Compound & Case & Theory & Remark & Bond dissociation energy (BDE) at 0 K [eV] \\
\hline
gas-phase dissociation FeCpEt(CO) → FeCpEt + CO & - & B2GP-PLYP-D3(BJ)//ωB97X-D3(BJ) & not checked against measurements; a ground state's spin is unsure & 1.53 \\
gas-phase dissociation Ta(NEtMe) → Ta + NEtMe & - & B2GP-PLYP-D3(BJ)//ωB97X-D3(BJ) & not checked against measurements; spin-contaminated; an atom's spin-orbit lowering may be too small & 3.58 \\
gas-phase CH2F fragmenting into CHF and atomic hydrogen & - & CCSD(T)//ωB97X-D3(BJ) & not checked against measurements & 3.99 \\
gas-phase dissociation TMDSO → (CH3)2SiHOSi(CH3)2 + H & parent molecule: 1,1,3,3-tetramethyldisiloxane & B2GP-PLYP-D3(BJ)//ωB97X-D3(BJ) & not checked against measurements & 3.93 \\
bond scission in a free TaO(NH2) molecule to form TaO and NH2 & - & B2GP-PLYP-D3(BJ)//ωB97X-D3(BJ) & not checked against measurements & 3.99 \\
the gas-phase dissociation MoCl5(NHMe) → MoCl5 + NHMe & - & B2GP-PLYP-D3(BJ)//ωB97X-D3(BJ) & not checked against measurements & 1.90 \\
fragmentation of CdO into cadmium and oxygen atoms in the vapor phase & - & ωB97M-V//ωB97X-D3(BJ) & not checked against measurements; spin-contaminated; the neutral has a lower form & 0.83 \\
the gas-phase dissociation SnH2Cl → SnH2 + Cl & - & PBE0-D3(BJ)//ωB97X-D3(BJ) & not checked against measurements & 2.92 \\
gas-phase dissociation HfCl4(NMe3) → HfCl4 + NMe3 & - & ωB97M-V//ωB97X-D3(BJ) & not checked against measurements & 1.11 \\
bond scission in a free MoF5(NCO) molecule to form MoF5 and NCO & - & B2GP-PLYP-D3(BJ)//ωB97X-D3(BJ) & not checked against measurements & 2.72 \\
the gas-phase dissociation MoHCl2 → MoCl2 + H & - & ωB97M-V//ωB97X-D3(BJ) & not checked against measurements & 2.47 \\
bond scission in a free ZrCl2(OH)2 molecule to form ZrCl2(OH) and OH & - & r2SCAN-D4//ωB97X-D3(BJ) & not checked against measurements & 5.28 \\